Relaxed structures from a DFT study of the reaction O-AlCl2* + H2O → O-AlCl(OH)* + HCl (co-reactant's ligand exchange; following O-H* + AlCl3 → O-AlCl2* + HCl; the grafted Al is bonded to one O and one OH of the surface) on amorphous HfO2 with 6.7 OH per nm²

They can include metastable forms, forms that only their symmetry keeps from distorting, and reference structures, such as a clean host or a free molecule. Many lattices were held, and may come from another functional. Learned potentials proposed many of the starting structures, and made any amorphous part.

A slab (1 Al, 2 Cl, 13 H, 28 Hf and 63 O atoms), relaxed in r2SCAN+rVV10 with the first 49 atoms held:
107
Lattice="11.0452 0 0 -0.3012 10.8186 0 0 0 27.5" pbc="T T F"
H 3.936 6.808 6
O 4.147 7.473 6.655
H 0.503 1.544 7.021
H 2.618 3.776 7.005
O 1.034 0.885 7.479
O 1.971 3.436 7.627
H 6.892 8.544 7.691
O 1.544 9.102 7.869
O 9.528 8.735 8.066
Hf 3.057 7.979 8.209
H 4.377 10.627 8.22
O 2.018 6.307 8.3
O 4.565 9.685 8.312
O 6.901 8.257 8.61
Hf -0.088 9.996 8.559
O 10.165 4.413 8.75
Hf 2.333 1.742 8.914
O 4.261 1.958 8.916
Hf 1.026 4.792 8.981
H 6.879 6.044 8.958
O 9.872 0.572 9.287
O 6.962 5.309 9.578
O 7.571 2.533 9.751
Hf 8.725 8.243 9.782
O 1.72 0.124 9.932
Hf 5.617 9.168 10.042
O 1.548 3.061 10.13
Hf 8.717 4.309 10.109
O 3.958 7.954 10.117
Hf 5.618 2.347 10.356
O 9.403 6.454 10.389
O 10.53 9.066 10.431
O 5.564 0.263 10.567
Hf 8.797 1.012 10.78
O 7.66 9.826 10.836
O 0.983 5.385 10.872
O 5.046 4.194 10.951
O 6.887 7.56 10.973
O 9.74 2.813 11.215
Hf 6.206 5.764 11.69
O 1.466 8.172 11.661
Hf 0.733 10.249 11.7
Hf -0.152 6.857 11.828
Hf 0.517 3.438 11.92
O 7.726 4.499 11.956
O 4.279 2.079 12.061
O 6.846 1.814 12.203
Hf 3.387 7.977 12.179
O 5.192 9.052 12.168
O 9.961 0.161 12.259
O 0.979 1.474 12.336
O 4.167 6.11 12.321
Hf 5.161 0.302 12.632
O 10.297 5.034 12.59
O 2.799 10.172 12.552
Hf 4.018 4.009 12.753
O 9.408 8.09 12.798
Hf 7.373 8.68 12.756
O 2.085 3.849 13.161
O 6.733 6.877 13.466
O 6.679 10.448 13.509
Hf 7.482 3.125 13.612
O 5.772 4.244 13.591
O 0.453 9.907 13.73
O 0.413 6.864 13.9
Hf 10.786 1.056 13.984
O -0.078 3.149 14.227
O 3.037 8.117 14.244
O 8.853 1.712 14.26
O 4.41 0.215 14.517
Hf 10.241 5.149 14.575
Hf 10.162 8.596 14.746
O 8.293 4.692 14.816
H 5.768 4.927 14.843
Hf 2.256 10.096 14.753
O 7.935 8.749 14.854
O 3.201 5.192 14.964
O 1.572 1.227 15.062
O 6.56 1.869 15.088
Hf 7.909 0.124 15.158
Hf 1.848 3.318 15.158
O 3.897 2.891 15.326
Hf 7.475 6.675 15.412
Hf 1.933 6.815 15.362
O 9.624 10.514 15.385
O 9.514 6.831 15.596
O 0.768 5.049 15.811
O 5.845 5.356 15.779
O 1.009 8.617 15.848
Hf 4.932 1.334 16.104
Hf 4.183 4.663 16.697
O 3.146 10.675 16.682
O 6.248 10.791 16.758
O 3.028 6.451 17.133
O 2.373 3.612 17.241
O 6.965 7.349 17.162
H 6.069 9.971 17.247
H 2.713 10.491 17.521
O 5.099 2.87 17.583
H 1.7 4.172 17.648
H 3.27 7.063 17.846
H 5.857 2.977 18.165
O 5.159 5.508 18.463
Al 6.142 7.034 18.618
Cl 4.666 8.609 18.918
H 5.113 5.032 19.299
Cl 7.282 6.687 20.372

A slab (1 Al, 2 Cl, 13 H, 28 Hf and 63 O atoms), relaxed in r2SCAN+rVV10 with the first 49 atoms held:
107
Lattice="11.0452 0 0 -0.3012 10.8186 0 0 0 27.5" pbc="T T F"
H 3.936 6.808 6
O 4.147 7.473 6.655
H 0.503 1.544 7.021
H 2.618 3.776 7.005
O 1.034 0.885 7.479
O 1.971 3.436 7.627
H 6.892 8.544 7.691
O 1.544 9.102 7.869
O 9.528 8.735 8.066
Hf 3.057 7.979 8.209
H 4.377 10.627 8.22
O 2.018 6.307 8.3
O 4.565 9.685 8.312
O 6.901 8.257 8.61
Hf -0.088 9.996 8.559
O 10.165 4.413 8.75
Hf 2.333 1.742 8.914
O 4.261 1.958 8.916
Hf 1.026 4.792 8.981
H 6.879 6.044 8.958
O 9.872 0.572 9.287
O 6.962 5.309 9.578
O 7.571 2.533 9.751
Hf 8.725 8.243 9.782
O 1.72 0.124 9.932
Hf 5.617 9.168 10.042
O 1.548 3.061 10.13
Hf 8.717 4.309 10.109
O 3.958 7.954 10.117
Hf 5.618 2.347 10.356
O 9.403 6.454 10.389
O 10.53 9.066 10.431
O 5.564 0.263 10.567
Hf 8.797 1.012 10.78
O 7.66 9.826 10.836
O 0.983 5.385 10.872
O 5.046 4.194 10.951
O 6.887 7.56 10.973
O 9.74 2.813 11.215
Hf 6.206 5.764 11.69
O 1.466 8.172 11.661
Hf 0.733 10.249 11.7
Hf -0.152 6.857 11.828
Hf 0.517 3.438 11.92
O 7.726 4.499 11.956
O 4.279 2.079 12.061
O 6.846 1.814 12.203
Hf 3.387 7.977 12.179
O 5.192 9.052 12.168
O 9.947 0.151 12.266
O 0.968 1.464 12.331
O 4.179 6.109 12.325
O 2.8 10.163 12.548
Hf 5.153 0.303 12.629
O 10.3 5.032 12.593
Hf 7.385 8.701 12.738
Hf 4.026 4.018 12.776
O 9.411 8.084 12.783
O 2.094 3.802 13.151
O 6.738 6.885 13.468
O 6.676 10.454 13.496
Hf 7.481 3.123 13.616
O 5.772 4.239 13.652
O 0.456 9.899 13.726
O 0.394 6.866 13.909
Hf 10.785 1.05 13.984
O -0.081 3.147 14.227
O 3.045 8.105 14.239
O 8.859 1.72 14.257
O 4.398 0.227 14.509
Hf 10.236 5.158 14.579
Hf 10.175 8.587 14.741
O 8.282 4.707 14.802
O 7.965 8.765 14.81
Hf 2.258 10.075 14.755
O 3.228 5.142 14.907
H 5.843 4.888 14.962
Hf 7.924 0.12 15.141
O 1.569 1.21 15.063
O 6.574 1.852 15.111
Hf 1.837 3.29 15.153
O 3.889 2.843 15.369
Hf 7.441 6.715 15.373
Hf 1.967 6.791 15.378
O 9.64 10.512 15.388
O 9.474 6.837 15.617
O 0.78 5.046 15.794
O 1.017 8.594 15.842
O 5.899 5.346 15.891
Hf 4.955 1.278 16.123
Hf 4.16 4.599 16.663
O 3.171 10.613 16.683
O 6.259 10.689 16.713
O 6.711 7.751 16.925
H 6.182 9.76 17.019
O 3.059 6.45 17.083
O 2.357 3.577 17.232
H 2.843 10.296 17.532
O 5.165 2.847 17.572
H 6.167 7.391 17.632
H 1.712 4.101 17.725
H 5.963 2.961 18.096
O 4.571 5.361 18.691
Al 3.338 6.674 18.786
Cl 4.193 8.552 19.282
H 4.806 4.791 19.427
Cl 1.714 6.054 19.988

A slab (1 Al, 2 Cl, 13 H, 28 Hf and 63 O atoms), relaxed in r2SCAN+rVV10 with the first 49 atoms held:
107
Lattice="11.0452 0 0 -0.3012 10.8186 0 0 0 27.5" pbc="T T F"
H 3.936 6.808 6
O 4.146 7.474 6.655
H 0.503 1.544 7.021
H 2.618 3.776 7.006
O 1.034 0.885 7.479
O 1.971 3.436 7.627
H 6.892 8.544 7.691
O 1.544 9.102 7.87
O 9.528 8.735 8.066
Hf 3.057 7.979 8.209
H 4.377 10.627 8.22
O 2.018 6.307 8.3
O 4.565 9.685 8.312
O 6.901 8.256 8.61
Hf -0.088 9.996 8.558
O 10.165 4.413 8.75
Hf 2.333 1.742 8.914
O 4.261 1.958 8.916
Hf 1.026 4.792 8.981
H 6.879 6.044 8.958
O 9.872 0.572 9.287
O 6.962 5.309 9.578
O 7.57 2.533 9.751
Hf 8.725 8.243 9.782
O 1.72 0.124 9.932
Hf 5.617 9.168 10.042
O 1.548 3.061 10.13
Hf 8.717 4.309 10.109
O 3.958 7.954 10.117
Hf 5.618 2.347 10.356
O 9.403 6.454 10.39
O 10.53 9.066 10.431
O 5.564 0.263 10.567
Hf 8.797 1.012 10.78
O 7.66 9.826 10.836
O 0.983 5.385 10.872
O 5.046 4.194 10.951
O 6.887 7.56 10.973
O 9.74 2.813 11.216
Hf 6.206 5.764 11.69
O 1.466 8.172 11.661
Hf 0.732 10.249 11.7
Hf -0.152 6.857 11.828
Hf 0.517 3.438 11.92
O 7.726 4.499 11.956
O 4.279 2.08 12.061
O 6.846 1.814 12.203
Hf 3.387 7.977 12.179
O 5.192 9.052 12.168
O 9.962 0.161 12.259
O 0.979 1.474 12.337
O 4.166 6.11 12.321
Hf 5.16 0.302 12.632
O 10.297 5.034 12.589
O 2.799 10.172 12.552
Hf 4.018 4.01 12.752
O 9.408 8.09 12.799
Hf 7.373 8.68 12.756
O 2.085 3.847 13.161
O 6.734 6.877 13.465
O 6.679 10.448 13.51
Hf 7.481 3.125 13.612
O 5.771 4.243 13.591
O 0.453 9.907 13.73
O 0.414 6.864 13.899
Hf 10.785 1.056 13.984
O -0.079 3.148 14.227
O 3.037 8.117 14.244
O 8.852 1.712 14.261
O 4.411 0.213 14.518
Hf 10.241 5.148 14.575
Hf 10.163 8.596 14.747
O 8.293 4.691 14.818
H 5.766 4.931 14.842
Hf 2.256 10.094 14.753
O 7.934 8.748 14.855
O 3.201 5.191 14.964
O 1.571 1.228 15.063
O 6.559 1.868 15.088
Hf 7.909 0.124 15.159
Hf 1.848 3.317 15.158
O 3.897 2.891 15.329
Hf 7.477 6.675 15.412
Hf 1.934 6.814 15.362
O 9.624 10.514 15.385
O 9.516 6.831 15.596
O 0.768 5.049 15.81
O 5.844 5.36 15.777
O 1.009 8.617 15.848
Hf 4.931 1.334 16.104
Hf 4.185 4.664 16.697
O 3.144 10.676 16.683
O 6.25 10.796 16.762
O 3.031 6.452 17.132
O 2.373 3.615 17.241
O 6.974 7.347 17.163
H 6.072 9.979 17.258
H 2.706 10.494 17.52
O 5.101 2.87 17.585
H 1.7 4.177 17.645
H 3.275 7.066 17.844
H 5.867 2.976 18.157
O 5.163 5.509 18.463
Al 6.151 7.032 18.619
Cl 4.68 8.612 18.916
H 5.134 5.021 19.293
Cl 7.301 6.684 20.365

A slab (1 Al, 2 Cl, 13 H, 28 Hf and 63 O atoms), relaxed in r2SCAN+rVV10 with the first 49 atoms held:
107
Lattice="11.0452 0 0 -0.3012 10.8186 0 0 0 30" pbc="T T F"
H 3.936 6.808 6
O 4.147 7.473 6.655
H 0.503 1.544 7.021
H 2.618 3.776 7.005
O 1.034 0.885 7.479
O 1.971 3.436 7.627
H 6.892 8.544 7.691
O 1.544 9.102 7.87
O 9.528 8.735 8.066
Hf 3.057 7.979 8.209
H 4.377 10.627 8.22
O 2.018 6.307 8.3
O 4.565 9.685 8.312
O 6.901 8.257 8.61
Hf -0.088 9.996 8.559
O 10.165 4.413 8.75
Hf 2.333 1.742 8.914
O 4.261 1.958 8.916
Hf 1.026 4.792 8.981
H 6.879 6.044 8.958
O 9.872 0.572 9.287
O 6.962 5.309 9.578
O 7.571 2.533 9.751
Hf 8.725 8.243 9.782
O 1.72 0.124 9.932
Hf 5.617 9.168 10.042
O 1.548 3.061 10.13
Hf 8.717 4.309 10.109
O 3.958 7.954 10.117
Hf 5.618 2.347 10.356
O 9.403 6.454 10.389
O 10.53 9.066 10.431
O 5.564 0.263 10.567
Hf 8.797 1.012 10.78
O 7.66 9.826 10.836
O 0.983 5.385 10.872
O 5.046 4.194 10.951
O 6.887 7.56 10.973
O 9.74 2.813 11.216
Hf 6.206 5.764 11.69
O 1.466 8.172 11.661
Hf 0.733 10.249 11.7
Hf -0.152 6.857 11.828
Hf 0.517 3.438 11.92
O 7.726 4.499 11.956
O 4.279 2.079 12.061
O 6.846 1.814 12.203
Hf 3.387 7.977 12.179
O 5.192 9.052 12.168
O 9.96 0.161 12.26
O 0.978 1.473 12.337
O 4.166 6.11 12.321
Hf 5.161 0.302 12.632
O 10.296 5.034 12.587
O 2.798 10.172 12.552
Hf 4.018 4.009 12.751
O 9.408 8.09 12.798
Hf 7.373 8.68 12.756
O 2.085 3.847 13.162
O 6.733 6.877 13.465
O 6.678 10.448 13.51
Hf 7.481 3.124 13.613
O 5.77 4.243 13.591
O 0.452 9.907 13.73
O 0.413 6.863 13.899
Hf 10.785 1.056 13.985
O -0.079 3.149 14.226
O 3.036 8.117 14.244
O 8.852 1.712 14.266
O 4.41 0.214 14.517
Hf 10.241 5.148 14.573
Hf 10.162 8.596 14.747
O 8.293 4.692 14.814
H 5.767 4.927 14.843
Hf 2.255 10.094 14.753
O 7.935 8.748 14.853
O 3.201 5.191 14.966
O 1.57 1.228 15.065
O 6.558 1.868 15.088
Hf 7.908 0.123 15.16
Hf 1.848 3.317 15.159
O 3.896 2.89 15.331
Hf 7.476 6.674 15.411
Hf 1.933 6.814 15.362
O 9.624 10.513 15.387
O 9.516 6.83 15.597
O 0.768 5.049 15.81
O 5.846 5.356 15.778
O 1.008 8.617 15.847
Hf 4.93 1.333 16.105
Hf 4.184 4.663 16.698
O 3.144 10.673 16.682
O 6.25 10.795 16.763
O 3.032 6.454 17.132
O 2.373 3.615 17.242
O 6.971 7.348 17.16
H 6.072 9.978 17.259
H 2.706 10.492 17.519
O 5.1 2.867 17.586
H 1.7 4.176 17.648
H 3.276 7.066 17.845
H 5.865 2.971 18.16
O 5.162 5.507 18.463
Al 6.154 7.028 18.618
Cl 4.688 8.609 18.927
H 5.135 5.019 19.293
Cl 7.315 6.664 20.355

A slab (1 Al, 2 Cl, 15 H, 28 Hf and 64 O atoms), relaxed in r2SCAN+rVV10 with the first 49 atoms held:
110
Lattice="11.0452 0 0 -0.3012 10.8186 0 0 0 30" pbc="T T F"
H 3.936 6.808 6
O 4.146 7.474 6.655
H 0.503 1.544 7.021
H 2.618 3.776 7.006
O 1.034 0.885 7.479
O 1.971 3.436 7.627
H 6.892 8.544 7.691
O 1.544 9.102 7.87
O 9.528 8.735 8.066
Hf 3.057 7.979 8.209
H 4.377 10.627 8.22
O 2.018 6.307 8.3
O 4.565 9.685 8.312
O 6.901 8.256 8.61
Hf -0.088 9.996 8.558
O 10.165 4.413 8.75
Hf 2.333 1.742 8.914
O 4.261 1.958 8.916
Hf 1.026 4.792 8.981
H 6.879 6.044 8.958
O 9.872 0.572 9.287
O 6.962 5.309 9.578
O 7.57 2.533 9.751
Hf 8.725 8.243 9.782
O 1.72 0.124 9.932
Hf 5.617 9.168 10.042
O 1.548 3.061 10.13
Hf 8.717 4.309 10.109
O 3.958 7.954 10.117
Hf 5.618 2.347 10.356
O 9.403 6.454 10.39
O 10.53 9.066 10.431
O 5.564 0.263 10.567
Hf 8.797 1.012 10.78
O 7.66 9.826 10.836
O 0.983 5.385 10.872
O 5.046 4.194 10.951
O 6.887 7.56 10.973
O 9.74 2.813 11.216
Hf 6.206 5.764 11.69
O 1.466 8.172 11.661
Hf 0.732 10.249 11.7
Hf -0.152 6.857 11.828
Hf 0.517 3.438 11.92
O 7.726 4.499 11.956
O 4.279 2.08 12.061
O 6.846 1.814 12.203
Hf 3.387 7.977 12.179
O 5.192 9.052 12.168
O 9.96 0.161 12.26
O 0.979 1.474 12.336
O 4.167 6.11 12.321
Hf 5.161 0.303 12.634
O 10.296 5.034 12.586
O 2.798 10.173 12.552
Hf 4.019 4.008 12.753
O 9.408 8.091 12.797
Hf 7.374 8.682 12.754
O 2.084 3.854 13.159
O 6.733 6.879 13.464
O 6.682 10.45 13.505
Hf 7.481 3.124 13.613
O 5.773 4.246 13.587
O 0.452 9.907 13.729
O 0.41 6.864 13.9
Hf 10.786 1.056 13.985
O -0.077 3.15 14.225
O 3.033 8.116 14.242
O 8.855 1.715 14.264
O 4.415 0.205 14.52
Hf 10.238 5.149 14.572
Hf 10.161 8.596 14.747
O 8.29 4.694 14.815
H 5.763 4.926 14.843
Hf 2.258 10.095 14.752
O 7.933 8.75 14.851
O 3.197 5.191 14.972
O 1.573 1.228 15.063
O 6.559 1.867 15.083
Hf 7.909 0.125 15.156
Hf 1.85 3.319 15.156
O 3.9 2.889 15.318
Hf 7.468 6.675 15.406
Hf 1.932 6.813 15.362
O 9.624 10.514 15.387
O 9.508 6.832 15.598
O 0.763 5.051 15.81
O 5.842 5.355 15.776
O 1.005 8.616 15.849
Hf 4.934 1.339 16.107
Hf 4.185 4.656 16.708
O 3.145 10.674 16.685
O 6.25 10.789 16.756
O 3.034 6.456 17.132
O 2.361 3.613 17.238
O 6.943 7.365 17.15
H 6.079 9.964 17.241
H 2.68 10.53 17.514
O 5.078 2.855 17.585
H 1.686 4.182 17.629
H 3.226 7.036 17.883
H 5.678 2.919 18.343
O 5.119 5.503 18.473
Al 6.111 7.007 18.589
Cl 4.71 8.6 19.024
H 5.397 4.829 19.127
O 6.371 3.639 20.047
H 6.971 4.375 20.272
Cl 7.41 6.605 20.271
H 6.051 3.298 20.888

A slab (1 Al, 2 Cl, 15 H, 28 Hf and 64 O atoms), relaxed in r2SCAN+rVV10 with the first 49 atoms held:
110
Lattice="11.0452 0 0 -0.3012 10.8186 0 0 0 30" pbc="T T F"
H 3.936 6.808 6
O 4.146 7.474 6.655
H 0.503 1.544 7.021
H 2.618 3.776 7.006
O 1.034 0.885 7.479
O 1.971 3.436 7.627
H 6.892 8.544 7.691
O 1.544 9.102 7.87
O 9.528 8.735 8.066
Hf 3.057 7.979 8.209
H 4.377 10.627 8.22
O 2.018 6.307 8.3
O 4.565 9.685 8.312
O 6.901 8.256 8.61
Hf -0.088 9.996 8.558
O 10.165 4.413 8.75
Hf 2.333 1.742 8.914
O 4.261 1.958 8.916
Hf 1.026 4.792 8.981
H 6.879 6.044 8.958
O 9.872 0.572 9.287
O 6.962 5.309 9.578
O 7.57 2.533 9.751
Hf 8.725 8.243 9.782
O 1.72 0.124 9.932
Hf 5.617 9.168 10.042
O 1.548 3.061 10.13
Hf 8.717 4.309 10.109
O 3.958 7.954 10.117
Hf 5.618 2.347 10.356
O 9.403 6.454 10.39
O 10.53 9.066 10.431
O 5.564 0.263 10.567
Hf 8.797 1.012 10.78
O 7.66 9.826 10.836
O 0.983 5.385 10.872
O 5.046 4.194 10.951
O 6.887 7.56 10.973
O 9.74 2.813 11.216
Hf 6.206 5.764 11.69
O 1.466 8.172 11.661
Hf 0.732 10.249 11.7
Hf -0.152 6.857 11.828
Hf 0.517 3.438 11.92
O 7.726 4.499 11.956
O 4.279 2.08 12.061
O 6.846 1.814 12.203
Hf 3.387 7.977 12.179
O 5.192 9.052 12.168
O 9.957 0.163 12.264
O 0.978 1.474 12.338
O 4.163 6.11 12.316
Hf 5.164 0.305 12.64
O 10.296 5.034 12.586
O 2.797 10.174 12.558
Hf 4.017 4.009 12.749
O 9.405 8.088 12.796
Hf 7.372 8.69 12.754
O 2.083 3.858 13.164
O 6.723 6.885 13.464
O 6.676 10.451 13.515
Hf 7.482 3.119 13.608
O 5.774 4.249 13.575
O 0.451 9.905 13.733
O 0.396 6.865 13.906
Hf 10.789 1.056 13.989
O -0.077 3.149 14.225
O 3.029 8.115 14.245
O 8.856 1.714 14.278
O 4.413 0.204 14.528
Hf 10.232 5.147 14.572
Hf 10.152 8.593 14.75
O 8.289 4.686 14.812
H 5.78 4.864 14.839
O 7.94 8.757 14.845
Hf 2.257 10.091 14.759
O 6.529 1.871 15.035
O 3.207 5.204 14.971
O 1.575 1.228 15.069
Hf 7.916 0.13 15.167
Hf 1.856 3.317 15.161
O 3.898 2.896 15.326
Hf 7.442 6.671 15.392
Hf 1.921 6.812 15.36
O 9.628 10.516 15.393
O 9.489 6.828 15.612
O 0.757 5.044 15.809
O 5.862 5.299 15.774
O 1.002 8.613 15.854
Hf 4.937 1.347 16.104
Hf 4.188 4.701 16.708
O 3.164 10.663 16.691
O 6.629 0.113 16.817
O 6.792 7.372 17.075
O 2.368 3.629 17.243
O 2.952 6.416 17.156
H 2.741 10.473 17.534
O 5.062 2.888 17.591
H 1.694 4.225 17.593
H 6.412 10.292 17.552
H 3.16 7.034 17.885
H 5.746 2.987 18.257
O 5.214 5.622 18.449
Al 6.027 7.357 18.597
H 4.681 5.485 19.243
Cl 4.118 8.249 19.268
Cl 7.188 9.249 19.377
H 7.567 5.715 19.736
O 7.115 6.53 19.989
H 7.769 7.226 20.202

A slab (1 Al, 2 Cl, 15 H, 28 Hf and 64 O atoms), relaxed in r2SCAN+rVV10 with the first 49 atoms held:
110
Lattice="11.0452 0 0 -0.3012 10.8186 0 0 0 30" pbc="T T F"
H 3.936 6.808 6
O 4.146 7.474 6.655
H 0.503 1.544 7.021
H 2.618 3.776 7.006
O 1.034 0.885 7.479
O 1.971 3.436 7.627
H 6.892 8.544 7.691
O 1.544 9.102 7.87
O 9.528 8.735 8.066
Hf 3.057 7.979 8.209
H 4.377 10.627 8.22
O 2.018 6.307 8.3
O 4.565 9.685 8.312
O 6.901 8.256 8.61
Hf -0.088 9.996 8.558
O 10.165 4.413 8.75
Hf 2.333 1.742 8.914
O 4.261 1.958 8.916
Hf 1.026 4.792 8.981
H 6.879 6.044 8.958
O 9.872 0.572 9.287
O 6.962 5.309 9.578
O 7.57 2.533 9.751
Hf 8.725 8.243 9.782
O 1.72 0.124 9.932
Hf 5.617 9.168 10.042
O 1.548 3.061 10.13
Hf 8.717 4.309 10.109
O 3.958 7.954 10.117
Hf 5.618 2.347 10.356
O 9.403 6.454 10.39
O 10.53 9.066 10.431
O 5.564 0.263 10.567
Hf 8.797 1.012 10.78
O 7.66 9.826 10.836
O 0.983 5.385 10.872
O 5.046 4.194 10.951
O 6.887 7.56 10.973
O 9.74 2.813 11.216
Hf 6.206 5.764 11.69
O 1.466 8.172 11.661
Hf 0.732 10.249 11.7
Hf -0.152 6.857 11.828
Hf 0.517 3.438 11.92
O 7.726 4.499 11.956
O 4.279 2.08 12.061
O 6.846 1.814 12.203
Hf 3.387 7.977 12.179
O 5.192 9.052 12.168
O 9.946 0.161 12.269
O 0.971 1.47 12.334
O 4.164 6.11 12.318
Hf 5.172 0.309 12.646
O 10.295 5.034 12.585
O 2.794 10.171 12.559
Hf 4.018 4.01 12.75
O 9.408 8.086 12.796
Hf 7.375 8.692 12.753
O 2.085 3.842 13.163
O 6.726 6.885 13.464
O 6.681 10.448 13.52
Hf 7.473 3.117 13.613
O 5.77 4.258 13.588
O 0.447 9.9 13.731
O 0.402 6.858 13.903
Hf 10.778 1.053 13.987
O -0.083 3.147 14.219
O 3.031 8.105 14.244
O 8.85 1.718 14.297
O 4.418 0.177 14.531
Hf 10.23 5.144 14.57
Hf 10.155 8.592 14.749
O 8.284 4.691 14.811
O 7.943 8.751 14.845
Hf 2.254 10.085 14.756
H 5.773 4.894 14.851
O 6.502 1.859 15.001
O 3.206 5.181 14.965
O 1.567 1.225 15.058
Hf 7.914 0.125 15.18
Hf 1.844 3.305 15.158
O 3.892 2.882 15.347
Hf 7.454 6.676 15.386
Hf 1.925 6.803 15.355
O 9.628 10.511 15.387
O 9.494 6.825 15.607
O 0.759 5.04 15.806
O 5.851 5.325 15.791
O 1.007 8.601 15.852
Hf 4.941 1.319 16.112
Hf 4.179 4.645 16.69
O 3.129 10.683 16.684
O 6.627 0.123 16.819
O 2.99 6.402 17.146
O 6.837 7.405 17.082
O 2.355 3.615 17.246
H 2.684 10.521 17.521
O 5.079 2.864 17.589
H 1.681 4.202 17.611
H 6.541 10.482 17.668
H 3.18 7.042 17.855
H 5.788 2.952 18.232
O 5.219 5.534 18.497
Al 5.938 7.195 18.493
Cl 4.301 8.494 19.011
H 4.804 5.288 19.332
Cl 7.63 10.078 19.461
H 7.307 8.535 19.843
H 7.87 6.951 19.912
O 7.025 7.415 19.929

A slab (1 Al, 2 Cl, 15 H, 28 Hf and 64 O atoms), relaxed in r2SCAN+rVV10 with the first 49 atoms held:
110
Lattice="11.0452 0 0 -0.3012 10.8186 0 0 0 30" pbc="T T F"
H 3.936 6.808 6
O 4.146 7.474 6.655
H 0.503 1.544 7.021
H 2.618 3.776 7.006
O 1.034 0.885 7.479
O 1.971 3.436 7.627
H 6.892 8.544 7.691
O 1.544 9.102 7.87
O 9.528 8.735 8.066
Hf 3.057 7.979 8.209
H 4.377 10.627 8.22
O 2.018 6.307 8.3
O 4.565 9.685 8.312
O 6.901 8.256 8.61
Hf -0.088 9.996 8.558
O 10.165 4.413 8.75
Hf 2.333 1.742 8.914
O 4.261 1.958 8.916
Hf 1.026 4.792 8.981
H 6.879 6.044 8.958
O 9.872 0.572 9.287
O 6.962 5.309 9.578
O 7.57 2.533 9.751
Hf 8.725 8.243 9.782
O 1.72 0.124 9.932
Hf 5.617 9.168 10.042
O 1.548 3.061 10.13
Hf 8.717 4.309 10.109
O 3.958 7.954 10.117
Hf 5.618 2.347 10.356
O 9.403 6.454 10.39
O 10.53 9.066 10.431
O 5.564 0.263 10.567
Hf 8.797 1.012 10.78
O 7.66 9.826 10.836
O 0.983 5.385 10.872
O 5.046 4.194 10.951
O 6.887 7.56 10.973
O 9.74 2.813 11.216
Hf 6.206 5.764 11.69
O 1.466 8.172 11.661
Hf 0.732 10.249 11.7
Hf -0.152 6.857 11.828
Hf 0.517 3.438 11.92
O 7.726 4.499 11.956
O 4.279 2.08 12.061
O 6.846 1.814 12.203
Hf 3.387 7.977 12.179
O 5.192 9.052 12.168
O 9.955 0.161 12.263
O 0.975 1.472 12.335
O 4.165 6.11 12.32
Hf 5.166 0.305 12.638
O 10.296 5.034 12.586
O 2.796 10.171 12.555
Hf 4.017 4.01 12.751
O 9.408 8.087 12.799
Hf 7.374 8.687 12.754
O 2.084 3.846 13.162
O 6.727 6.883 13.464
O 6.679 10.449 13.516
Hf 7.478 3.12 13.614
O 5.771 4.249 13.589
O 0.45 9.904 13.73
O 0.407 6.862 13.903
Hf 10.783 1.055 13.985
O -0.081 3.149 14.224
O 3.033 8.111 14.245
O 8.852 1.713 14.276
O 4.411 0.201 14.522
Hf 10.236 5.147 14.572
Hf 10.159 8.594 14.75
O 8.29 4.69 14.813
H 5.771 4.903 14.848
O 7.941 8.752 14.849
Hf 2.254 10.09 14.754
O 3.202 5.188 14.965
O 1.57 1.228 15.061
O 6.536 1.865 15.054
Hf 7.916 0.124 15.17
Hf 1.846 3.313 15.158
O 3.894 2.89 15.335
Hf 7.463 6.675 15.396
Hf 1.929 6.81 15.362
O 9.628 10.513 15.385
O 9.504 6.828 15.603
O 0.762 5.046 15.81
O 5.85 5.334 15.785
O 1.008 8.61 15.851
Hf 4.931 1.329 16.106
Hf 4.182 4.658 16.694
O 3.135 10.682 16.683
O 6.588 0.055 16.792
O 3.006 6.426 17.147
O 6.892 7.376 17.112
O 2.362 3.62 17.245
H 6.277 10.164 17.453
H 2.693 10.508 17.52
O 5.073 2.864 17.589
H 1.687 4.2 17.619
H 3.253 7.072 17.832
H 5.797 2.971 18.212
O 5.214 5.506 18.479
Al 6.062 7.112 18.568
Cl 4.479 8.548 18.945
H 4.887 5.2 19.333
Cl 8.03 9.888 19.544
H 7.603 8.627 19.871
O 7.061 7.191 20.006
H 7.859 6.659 20.055
